Computed values

## cubic CaF2 (space group Fm-3m, cubic), H_{i}, μ_i = μ_i(pure element) for every species
HSE results
remark: not checked against measurements
formation energy ΔE_f with the Fermi level at the center of the bandgap: 0.98 eV
most stable charge state with the Fermi level at midgap: 1 e
formation energy E_f of the defect with charge +1 for a Fermi level at the top of the valence band: -3.74 eV
formation energy E_f of the defect with charge -1 for a Fermi level at the top of the valence band: 8.38 eV

## HfO2 (space group Pca21), interstitial B, with the pure elements as reservoirs
HSE results
remark: a lower state may be missing; not checked against measurements
formation energy ΔE_f with the Fermi level at the center of the bandgap: 0.93 eV
most stable charge state with the Fermi level at midgap: 3 e
formation energy E_f of the defect with charge +3 for a Fermi level at the top of the valence band: -8.18 eV
formation energy E_f of the defect with charge +1 for a Fermi level at the top of the valence band: 0.27 eV
formation energy E_f of the defect with charge -1 for a Fermi level at the top of the valence band: 8.91 eV

## 2H-MoTe2, Ta_{Mo}, μ_i = μ_i(pure element) for every species
rev-vdW-DF2 with HSE06 band edges results
remark: not checked against measurements
formation energy ΔE_f with the Fermi level at the center of the bandgap: -0.42 eV
most stable charge state with the Fermi level at midgap: -1 e

## γ-InSe, I_{Se}, at the 3a Wyckoff position, CN = 3 (In), d_avg = 2.65 Å, Δμ_i = 0 for all exchanged species, referenced to the pure elements
r2SCAN+rVV10 with HSE06 band edges results
remark: not checked against measurements
formation energy ΔE_f with the Fermi level at the center of the bandgap: 0.90 eV
most stable charge state with the Fermi level at midgap: 1 e

## rhombohedral ordered PbZr0.5Ti0.5O3 (space group R3m, rhombohedral), C_{i}, μ_i = μ_i(pure element) for every species
HSE results
remark: a lower state may be missing; not checked against measurements
formation energy ΔE_f with the Fermi level at the center of the bandgap: 1.73 eV
most stable charge state with the Fermi level at midgap: 4 e
formation energy E_f of the defect with charge +4 for a Fermi level at the top of the valence band: -6.13 eV
formation energy E_f of the defect with charge -2 for a Fermi level at the top of the valence band: 9.78 eV

## rhombohedral BaTiO3, Ga_{Ba}, μ_i = μ_i(pure element) for every species
HSE results
remark: not checked against measurements
formation energy ΔE_f with the Fermi level at the center of the bandgap: 4.43 eV
most stable charge state with the Fermi level at midgap: 1 e
formation energy E_f of the defect with charge +1 for a Fermi level at the top of the valence band: 2.29 eV
formation energy E_f of the defect with charge -1 for a Fermi level at the top of the valence band: 8.39 eV

## diamond cubic Si (space group Fd-3m, cubic), Ni_{Si}, μ_i = μ_i(pure element) for every species
HSE results
remark: a hybrid suits this metal reservoir poorly; not checked against measurements
formation energy ΔE_f with the Fermi level at the center of the bandgap: 2.06 eV
most stable charge state with the Fermi level at midgap: 0.00 e
formation energy E_f of the defect with charge 0 for a Fermi level at the top of the valence band: 2.06 eV
formation energy E_f of the defect with charge -1 for a Fermi level at the top of the valence band: 2.67 eV

## alpha-quartz GeO2, F_{i}, μ_i = μ_i(pure element) for every species
r2SCAN with HSE06 band edges results
remark: a lower state may be missing; not checked against measurements
formation energy ΔE_f with the Fermi level at the center of the bandgap: -0.13 eV
most stable charge state with the Fermi level at midgap: -1 e

## zinc-blende Ge0.5Si0.5, In_{Ge}, μ_i = μ_i(pure element) for every species
r2SCAN with HSE06 band edges results
remark: not checked against measurements
formation energy ΔE_f with the Fermi level at the center of the bandgap: 1.08 eV
most stable charge state with the Fermi level at midgap: -1 e

## alpha-Si3N4 (space group P31c, trigonal), Na_{i}, μ_i = μ_i(pure element) for every species
rev-vdW-DF2 with HSE06 band edges results
remark: a lower state may be missing; not checked against measurements
formation energy ΔE_f with the Fermi level at the center of the bandgap: -0.17 eV
most stable charge state with the Fermi level at midgap: 1 e

## zinc-blende AlP, Zn_{Al}, μ_i = μ_i(pure element) for every species
rev-vdW-DF2 with HSE06 band edges results
remark: not checked against measurements
formation energy ΔE_f with the Fermi level at the center of the bandgap: 1.26 eV
most stable charge state with the Fermi level at midgap: -1 e

## alpha-Al2O3 (space group R-3c), Zr on Al's site, with the pure elements as reservoirs
r2SCAN with HSE06 band edges results
remark: not checked against measurements
formation energy ΔE_f with the Fermi level at the center of the bandgap: 1.06 eV
most stable charge state with the Fermi level at midgap: 1 e

## 2H-WS2 (space group P63/mmc, hexagonal), Sb_{S}, μ_i = μ_i(pure element) for every species
HSE results
remark: not checked against measurements
formation energy ΔE_f with the Fermi level at the center of the bandgap: 2.27 eV
most stable charge state with the Fermi level at midgap: -1 e
formation energy E_f of the defect with charge 0 for a Fermi level at the top of the valence band: 2.97 eV
formation energy E_f of the defect with charge -1 for a Fermi level at the top of the valence band: 3.06 eV

## orthorhombic ZrO2 (space group Pca21, orthorhombic), Nb_{Zr}, μ_i = μ_i(pure element) for every species
rev-vdW-DF2 with HSE06 band edges results
remark: not checked against measurements
formation energy ΔE_f with the Fermi level at the center of the bandgap: 2.11 eV
most stable charge state with the Fermi level at midgap: 1 e

## orthorhombic Sb2Se3, In_{Sb}, 4c Wyckoff site, 5 Se neighbors at an average of 2.84 Å, chemical potentials referenced to the elemental phases (Δμ_i = 0)
r2SCAN+rVV10 with HSE06 band edges results
remark: not checked against measurements
formation energy ΔE_f with the Fermi level at the center of the bandgap: -0.53 eV
most stable charge state with the Fermi level at midgap: 0.00 e

## monoclinic ordered In0.125Al0.875N (space group Cm, monoclinic), As_{In}, ordered alloy, elemental reference states for all atomic chemical potentials
HSE results
remark: not checked against measurements
formation energy ΔE_f with the Fermi level at the center of the bandgap: 0.78 eV
most stable charge state with the Fermi level at midgap: 2 e
formation energy E_f of the defect with charge +2 for a Fermi level at the top of the valence band: -3.77 eV
formation energy E_f of the defect with charge 0 for a Fermi level at the top of the valence band: 2.70 eV